According to r²SCAN, SrPtSb (P-6m2, hexagonal) has an electron-phonon coupling strength of 0.52, a relative contribution of the three lowest phonon branches to λ of 68 %, a superconducting transition temperature of 0.77 K, a superconducting Tc from anisotropic theory of 0.91 K, a McMillan T_c of 0.87 K and an Allen–Dynes T_c of 0.88 K.

According to r²SCAN, LaRuSi3 (I4mm, tetragonal) has an electron-phonon coupling strength of 0.47, a relative contribution of the three lowest phonon branches to λ of 21 %, a superconducting transition temperature of 1.1 K, a superconducting Tc from anisotropic theory of 1.3 K, a McMillan T_c of 1.3 K and an Allen–Dynes T_c of 1.3 K.

At the PBEsol + SOC level, Ta5Al3C (P6_3/mcm, hexagonal) shows an electron-phonon coupling strength of 0.35, a relative contribution of the three lowest phonon branches to λ of 12 %, a superconducting transition temperature of 0.00 K, a superconducting Tc from anisotropic theory of 0.13 K, an electronic heat capacity coefficient renormalised by electron-phonon coupling of 11 mJ/(K² mol of formula units) and a Fermi-level density of states g(E_F) summed over spin of 0.38 per eV per atom.

According to r²SCAN, SrPtGe (P2_13, cubic) has an electron-phonon coupling strength of 0.20, a relative contribution of the three lowest phonon branches to λ of 17 %, a superconducting transition temperature of 0.00 K, a superconducting Tc from anisotropic theory of 0.00 K, an electronic heat capacity coefficient renormalised by electron-phonon coupling of 1.5 mJ/(K² mol of formula units) and a Fermi-level density of states g(E_F) summed over spin of 0.18 per eV per atom.

At the r²SCAN level, Zr4NiP (P4/mcc) shows an electron-phonon coupling strength of 0.58, a relative contribution of the three lowest phonon branches to λ of 21 %, a superconducting transition temperature of 2.4 K, a superconducting Tc from anisotropic theory of 2.4 K, a McMillan T_c of 2.7 K and an Allen–Dynes T_c of 2.8 K.

According to PBEsol + SOC, Nb2CTeS (P3m1, trigonal) has an electron-phonon coupling strength of 0.21, a relative contribution of the three lowest phonon branches to λ of 18 %, a superconducting transition temperature of 0.00 K, a superconducting Tc from anisotropic theory of 0.00 K, an electronic heat capacity coefficient renormalised by electron-phonon coupling of 2.4 mJ/(K² mol of formula units) and a Fermi-level density of states g(E_F) summed over spin of 0.16 per eV per atom.

According to r²SCAN, HoAuIn (P-62m) has an electron-phonon coupling strength of 0.31, a relative contribution of the three lowest phonon branches to λ of 46 %, a superconducting critical temperature T_c in the absence of 4f moments of 0.00 K, a superconducting transition temperature from an anisotropic calculation without 4f moments of 0.00 K, an electronic heat capacity coefficient renormalised by electron-phonon coupling of 2.9 mJ/(K² mol of formula units) and a Fermi-level density of states g(E_F) summed over spin of 0.31 per eV per atom.

According to r²SCAN, Sc4Rh7Ge6 (Im-3m, cubic) has an electron-phonon coupling strength of 0.31, a relative contribution of the three lowest phonon branches to λ of 7 %, a superconducting transition temperature of 0.00 K, a superconducting Tc from anisotropic theory of 0.00 K, an electronic heat capacity coefficient renormalised by electron-phonon coupling of 25 mJ/(K² mol of formula units) and a Fermi-level density of states g(E_F) summed over spin of 0.48 per eV per atom.

At the PBEsol + SOC level, Zr6CuBi2 (P-62m) shows an electron-phonon coupling strength of 0.37, a relative contribution of the three lowest phonon branches to λ of 19 %, a superconducting transition temperature of 0.15 K, a superconducting Tc from anisotropic theory of 0.17 K, a McMillan T_c of 0.17 K and an Allen–Dynes T_c of 0.17 K.

At the r²SCAN level, Sc2CoAl4Si2 (I4/mmm, tetragonal) shows an electron-phonon coupling strength of 0.16, a relative contribution of the three lowest phonon branches to λ of 13 %, a superconducting transition temperature of 0.00 K, a superconducting Tc from anisotropic theory of 0.00 K, an electronic heat capacity coefficient renormalised by electron-phonon coupling of 5.5 mJ/(K² mol of formula units) and a Fermi-level density of states g(E_F) summed over spin of 0.22 per eV per atom.

At the GGA-PBEsol level, D03 Fe3Co (Fm-3m) shows an electron-phonon coupling strength in the minority spin channel of 0.29 and a transport e-ph coupling strength of minority-spin electrons of 0.31.

According to r²SCAN, Mg2PdIn (P4/mmm) has an electron-phonon coupling strength of 0.26, a relative contribution of the three lowest phonon branches to λ of 48 %, a superconducting transition temperature of 0.00 K, a superconducting Tc from anisotropic theory of 0.00 K, an electronic heat capacity coefficient renormalised by electron-phonon coupling of 2.9 mJ/(K² mol of formula units) and a Fermi-level density of states g(E_F) summed over spin of 0.25 per eV per atom.